With PBEsol, we obtain for WZ AsGa (+2% biaxial strain in the (10-10) plane, other dimensions held) a lowest optical phonon at the zone centre (negative if imaginary) of 57.39 cm⁻¹.
With PET-OMat-S (machine-learned potential), we obtain for Ge2Mg8SiSn (I4/mmm) a lowest optical phonon at the zone centre (negative if imaginary) of 99.16 cm⁻¹.
Calculations on Ga4S2SeTe (P3m1) with PET-OMAD-S+D3(BJ) (machine-learned potential) yield a lowest optical phonon at the zone centre (negative if imaginary) of 24.56 cm⁻¹.
Calculations on rhombohedral Bi2Se3 (R-3m) (+0.8% biaxial strain in the (0001) plane) with GFN1-xTB (tight binding) yield a lowest optical phonon at the zone centre (negative if imaginary) of 46.01 cm⁻¹.
With PET-OMat-S (machine-learned potential), we obtain for TaTiC (P3m1) a lowest optical phonon at the zone centre (negative if imaginary) of 190.5 cm⁻¹.
With Vashishta (force field), we obtain for α-cristobalite SiO2 (P41212) a lowest optical phonon at the zone centre (negative if imaginary) of 47.68 cm⁻¹.
Calculations on Al2BIn3N6 (Cm) with PET-OMAD-S (machine-learned potential) yield a lowest optical phonon at the zone centre (negative if imaginary) of -314.8 cm⁻¹.
With PET-OMAD-S (machine-learned potential), we obtain for Cl6CsPSn2 (P4/mmm) a lowest optical phonon at the zone centre (negative if imaginary) of -40.85 cm⁻¹.
Calculations on Ti5AlSiC3 (R3m) with SevenNet-l3i5 (machine-learned potential) yield a lowest optical phonon at the zone centre (negative if imaginary) of 74.23 cm⁻¹.
With PET-OMAD-S (machine-learned potential), we obtain for CGe5Si4Sn2 (P1) a lowest optical phonon at the zone centre (negative if imaginary) of 37.95 cm⁻¹.
Calculations on GeRu8Si7 (Cm) with MACE-MPA-0 (machine-learned potential) yield a lowest optical phonon at the zone centre (negative if imaginary) of 103.0 cm⁻¹.
Calculations on Fe4CoPdNi2 (Amm2) with PET-OMat-S (machine-learned potential) yield a lowest optical phonon at the zone centre (negative if imaginary) of 91.32 cm⁻¹.
Calculations on trigonal Te with PBE+D3(BJ) yield a lowest optical phonon at the zone centre (negative if imaginary) of 80.96 cm⁻¹.
With SevenNet-l3i5 (machine-learned potential), we obtain for Ge2PdPt (Pmc21) a lowest optical phonon at the zone centre (negative if imaginary) of 46.58 cm⁻¹.
With PBEsol, we obtain for C2SiTa (P3m1) a lowest optical phonon at the zone centre (negative if imaginary) of 58.20 cm⁻¹.
With MACE-MPA-0 (machine-learned potential), we obtain for Ca2O6SnTi (Pmm2) a lowest optical phonon at the zone centre (negative if imaginary) of 54.91 cm⁻¹.